hexagonal SiSbAsO7 in P63 by SCAN (remark: doubtful: it includes the strain energy of another functional's geometry) => ΔE_mix vs. P63/m SiSb2O7 and P63/m SiAs2O7 16.93 meV atom⁻¹